First-principles data

| compound | system | functional | result |
|---|---|---|---|
| sinoite (disilicon dinitride oxide) | silicon–oxygen divacancy (VSi–VO), charge -3, spin 1/2, about C1 symmetry, nucleus: N with 3 Si at 1.72 to 1.75 Å, 1.75 Å from the atom with the most spin | HSE06 | isotropic ¹⁴N hfcc 32.2 MHz; ¹⁴N dipolar HFCC A_dip (A∥ = A_iso + 2A_dip) 3.06 MHz; ¹⁴N nuclear quadrupole coupling constant -2.30 MHz; η_EFG 0.14; ∫(ρ↑ − ρ↓) dV over the atom's Voronoi cell 0.064 electrons; s-orbital spin population in the atom's PAW sphere 0.011 electrons |
| beta-silicon nitride | Ti replacing Si (TiSi), charge -1, spin 1/2, about Cs symmetry, nucleus: N with 2 Si at 1.67 to 1.68 Å and 1 Ti at 1.93 Å, 1.93 Å from the atom with the most spin, mean of 2 alike | HSE06 | isotropic ¹⁴N hfcc -4.11 MHz; ¹⁴N dipolar HFCC A_dip (A∥ = A_iso + 2A_dip) -0.66 MHz; ¹⁴N nuclear quadrupole coupling constant 1.29 MHz; η_EFG 0.14; ∫(ρ↑ − ρ↓) dV over the atom's Voronoi cell 0.015 electrons; s-orbital spin population in the atom's PAW sphere -0.002 electrons |
| gallium(III) nitride | nitrogen–gallium divacancy (VN–VGa), charge -1, spin 1/2, about C1 symmetry, nucleus: N with 3 Ga at 1.92 to 1.93 Å, with the most spin | DD-PBE0 on HSE06 geometries | isotropic ¹⁴N hfcc 33.8 MHz; ¹⁴N dipolar HFCC A_dip (A∥ = A_iso + 2A_dip) 37.3 MHz; ¹⁴N nuclear quadrupole coupling constant 3.96 MHz; ∫(ρ↑ − ρ↓) dV over the atom's Voronoi cell 0.814 electrons |
| aluminum nitride | vacancy on the N sublattice (VN), charge +2, spin 1/2, about C3v symmetry, nucleus: N with 4 Al at 1.83 to 1.92 Å, 1.83 Å from the atom with the most spin, mean of 6 alike | HSE06 | isotropic ¹⁴N hfcc 3.46 MHz; ¹⁴N dipolar HFCC A_dip (A∥ = A_iso + 2A_dip) 1.00 MHz; ¹⁴N nuclear quadrupole coupling constant 0.42 MHz; η_EFG 0.53; ∫(ρ↑ − ρ↓) dV over the atom's Voronoi cell 0.019 electrons; s-orbital spin population in the atom's PAW sphere 0.001 electrons |